According to HSE03, a (100) slab of ordered HfTa0.5Nb0.5Ge (space group No. 71) (3.8 Å slab) (remark: doubtful: it includes the strain energy of another functional's geometry) has a surface energy σ of 2.4 J/m2.
According to DFT-HSE06, a (110) slab of Al1 Ga1 N1 P1 (space group No. 26) (6.1 Å slab) has a surface energy σ of 0.7 J/m2.
According to MACE-MPA-0 (machine-learned potential), a (10-11) slab of terbium diboride (TbB2) (space group No. 191) (9.0 Å slab) has a surface energy σ of 1.6 J/m2.
At the DFT (LDA) level, a (100) slab of In5 Ni2 Zr1 (space group No. 139) (8.6 Å slab) (remark: doubtful: it includes the strain energy of another functional's geometry) shows a surface energy σ of 1.4 J/m2.